formula, space group, case, functional, remark, E_f [eV atom⁻¹]
SnPtSr, P2₁3, -, r²SCAN, -, -0.91
ordered Sc₂AgIn₀.₅Al₀.₅, R3̄m, -, BEEF-vdW, -, -0.33
AgZnVO4, I-4, -, LDA, doubtful: it includes the strain energy of another functional's geometry, -1.79
Ge₄TeF₆, R3, -, rev-vdW-DF2, -, -1.70
NiPdGe₂, P4mm, -, SevenNet-l3i5 (machine-learned potential), -, -0.24
ordered YAs₀.₂₅Sb₀.₇₅, Cmmm, -, GGA-PBEsol, -, -1.27
WHfSi, P6̄2m, -, r²SCAN+rVV10, doubtful: it includes the strain energy of another functional's geometry, -0.56
carbon dioxide, R3̄c, -, rVV10, -, -1.44
PoCl₂, P4/mmm, input structure in space group P4/mmm, RPA@r²SCAN, -, -0.21
Mg2AlBiO6, R3, -, LDA, doubtful: it includes the strain energy of another functional's geometry, -2.43
HfZrC2, P4/mmm, -, TPSS, -, -1.08
ordered CdS₀.₂₅Se₀.₂₅Te₀.₅, P4̄m2, -, SevenNet-l3i5 (machine-learned potential), -, -0.53
Cu₃AgMo₂Nb₂, P4mm, -, PET-OMat-S (machine-learned potential), -, 0.23
Al₂CuNi, P4/mmm, -, PET-OMat-S (machine-learned potential), -, -0.44
TiLi₂K₂Se₄, C222, -, SevenNet-l3i5+D3(BJ) (machine-learned potential), -, -1.29
CuRb₅O₂Te, P4/mmm, -, r²SCAN+rVV10, doubtful: it includes the strain energy of another functional's geometry, -1.22
YLaSiN₂O₂, P3m1, -, SevenNet-0 (machine-learned potential), -, -1.92
ZnPbGe4N2, P-6m2, -, r²SCAN, doubtful: it includes the strain energy of another functional's geometry, 0.42
Pb2SeTe, Pmn21, -, GGA-PBEsol, doubtful: it includes the strain energy of another functional's geometry, -0.42
WOI3, C2/m, -, rev-vdW-DF2, -, -0.96
ordered KTa₀.₅Nb₀.₅O₃, Fm3̄m, -, HSE06, doubtful: it includes the strain energy of another functional's geometry, -2.70
Pd₅Eu, P6/mmm, -, GGA-PBEsol, -, -0.41
IrRh6Cd, P4/mmm, -, GGA-PBEsol, -, 0.01
ordered Hf₀.₅Zr₁.₅PbAs, P6̄m2, -, rev-vdW-DF2, doubtful: it includes the strain energy of another functional's geometry, -0.59
GaBi₂S₄I, C2/m, -, PET-MAD-S 1.6 (machine-learned potential), -, -0.57
CdCr2VO6, R3, R3 order with 12% unlike pairs, r²SCAN, -, -2.20
PbCdRb₂Te₄, P4/nbm, -, r²SCAN, -, -0.73
CuAsN₂, P1, -, WC, doubtful: it includes the strain energy of another functional's geometry, 0.49
ordered Sn₀.₅Ge₀.₅Se₀.₅Te₀.₅, R3m, -, r²SCAN, doubtful: it includes the strain energy of another functional's geometry, -0.19
AuIF₆, Fm3̄m, -, PET-MAD-S 1.6 (machine-learned potential), -, -1.23
GaAgZr, P6̄2m, -, r²SCAN, -, -0.25
CuBa₂LiAs₂, P6̄m2, -, N12, -, -0.72